First-principles data

compound & space group & method & average nearest-neighbor distance at the 3-coordinate Mn site [Å] \\
\hline
MnGeSSe & Pm & rev-vdW-DF2 & 2.618 \\